{"compound": "c-Si", "system": "Fe interstitial defect, 1×10^20 uncharged defects per cm³, each with 2 unpaired electrons", "method": "HSE06 (partly with r²SCAN force constants) + T-matrix and Boltzmann transport", "remark": "the same calculation in r2SCAN missed its lab check; leaves out scattering by the defect's spin or reorientation; from a small supercell, whose images affect the defect strongly", "κL at 200 K [W/m·K]": 146, "κL at 400 K [W/m·K]": 74.4, "κL at 600 K [W/m·K]": 51.2}
{"compound": "one He atom on unsupported monolayer graphene containing a six-atom ring vacancy with substitutional O at its 6 edge sites", "method": "transition-state theory on r²SCAN+rVV10", "remark": "not checked against measurements; rough, by a factor of ten or more; no tunnelling", "common logarithm of the passage rate in s⁻¹ through one opening from gas at 1 bar and 25 °C": 7.6, "log10(A/s⁻¹) for barrier crossing through the sheet, per pore, from the gas at 1 bar and 25 °C": 7.7, "common logarithm of the passage rate in s⁻¹ through one opening from gas at 1 bar and 400 °C": 7.8, "log10(A/s⁻¹) for barrier crossing through the sheet, per pore, from the gas at 1 bar and 400 °C": 7.9}